NbOsSb (F-43m) | PET-OMAD, Reuss's bound at 300 K (on a structure that the potential relaxed and DFT didn't) | Reuss bulk modulus at 300 K by a learned potential 175 GPa
Ni2Si5P7 (Imm2) | a learned potential, Reuss's bound at 300 K, on a structure that the potential relaxed and DFT didn't | Reuss bulk modulus at 300 K by a learned potential 112.5 GPa
Sr2Pd3Ge4 (Cmcm) | a learned potential, Reuss's bound at 300 K, on a structure that the potential relaxed and DFT didn't | Reuss bulk modulus at 300 K by a learned potential 80.5 GPa
Na2ZnSiSe4 (I-42m) | PET-OMAD, Reuss's bound at 300 K (on a structure that the potential relaxed and DFT didn't) | Reuss bulk modulus at 300 K by a learned potential 26 GPa
Hf3AlN (Cmcm) | PET-OMAD, Reuss's bound at 300 K, on a structure that the potential relaxed and DFT didn't | Reuss bulk modulus at 300 K by a learned potential 133 GPa; vs expt.: Hf3AlN (phase not stated): bulk modulus = 149 GPa (ceramic)
AlTaO4 (C2/m) | a learned potential, Reuss's bound at 300 K, on a structure that the potential relaxed and DFT didn't | Reuss bulk modulus at 300 K by a learned potential 200.7 GPa
LuBe2B6 (Immm) | a learned potential, Reuss's bound at 300 K, on a structure that the potential relaxed and DFT didn't | Reuss bulk modulus at 300 K by a learned potential 168.7 GPa
SmSnGe (Cmcm) | a learned potential, Reuss's bound at 300 K, on a structure that the potential relaxed and DFT didn't | Reuss bulk modulus at 300 K by a learned potential 61.5 GPa
Tb3Pd4In (Im-3m) | a learned potential, Reuss's bound at 300 K, on a structure that the potential relaxed and DFT didn't | Reuss bulk modulus at 300 K by a learned potential 96 GPa
Hf6OsSb2 (P-62m) | PET-OMat, Reuss's bound at 300 K (on a structure that the potential relaxed and DFT didn't) | Reuss bulk modulus at 300 K by a learned potential 110 GPa
Y3Tc2Si3 (Cmcm) | PET-OMAD, Reuss's bound at 300 K, on a structure that the potential relaxed and DFT didn't | Reuss bulk modulus at 300 K by a learned potential 114 GPa
HfNb4SnC4 (R-3m) | PET-OMAD, Reuss's bound at 300 K (on a structure that the potential relaxed and DFT didn't) | Reuss bulk modulus at 300 K by a learned potential 196 GPa